Computed values

DFT (PBE) predicts that hexagonal tantalum niobium oxide TaNbO$_5$ (space group P-6m2) has a volume of 21.1 Å³/atom.